| Formula | Case | Method | Remark | Bulk modulus K (VRH) [GPa] | Hill shear modulus, GH [GPa] |
|---|---|---|---|---|---|
| lanthanum- and silicon-doped Pca2_1 HfO2 with the two dopants on 12.5% and 6.25% of the cation sites respectively and 3.12% of the O sites vacant for charge compensation | no applied stress, one SQS realization with cell contents Hf26La4Si2O62 | LDA | not checked against measurements | 193 | 66 |
| polar orthorhombic (Pca21) Hf0.25Zr0.75O2 with Sc on 12.5% of the cation sites and compensating vacancies on 3.12% of the O sites | stress-free, one quasi-random Zr21Hf7Sc4O62 cell | LDA | not checked against measurements; the polar phase is strongly distorted | 221 | 87 |
| monoclinic (P21/c) HfO2 with Sc on 6.25% of the cation sites and P on 6.25% of the cation sites | stress-free, one quasi-random Hf28Sc2P2O64 cell | r²SCAN+rVV10 | not checked against measurements | 193 | 87 |
| Tm-substituted polar orthorhombic Hf0.5Zr0.5O2 with Tm on 12.5% of cation sites and 3.12% of the O sites vacant to compensate it | no applied stress, one SQS realization with cell contents Hf14Zr14Tm4O62 | r²SCAN+rVV10 | not checked against measurements | 213 | 92 |
| P42/nmc tetragonal ZrO2, Ho on 6.25% of cation sites, compensating O vacancies on 1.56% of O sites | no applied stress, one SQS realization with cell contents Zr30Ho2O63 | r²SCAN+rVV10 | not checked against measurements | 194 | 78 |
| tetragonal Hf0.5Zr0.5O2:Ca,Ta (P42/nmc, 3.12% Ca and 6.25% Ta relative to all cations) | no applied stress, one SQS realization with cell contents Zr15Hf14Ta2CaO64 | r²SCAN+rVV10 | not checked against measurements; the tetragonal cell is distorted, and is tetragonal only on average | 225 | 74 |
| ZrO2 in the polar orthorhombic Pca2_1 structure with N substituted on 1.56% and Cl on 1.56% of the anion sites | Zr32O62NCl periodic cell, no epitaxial constraint, relaxed lattice | r²SCAN+rVV10 | not checked against measurements | 206 | 106 |
| Tm-substituted polar orthorhombic HfO2 with Tm on 6.25% of cation sites and 1.56% of the O sites vacant to compensate it | no applied stress, one SQS realization with cell contents Hf30Tm2O63 | LDA | not checked against measurements | 232 | 111 |